DFT results

At the r2SCAN level, MgIn5S8 (F-43m) shows a net magnetization of 0.00 μ_B/atom.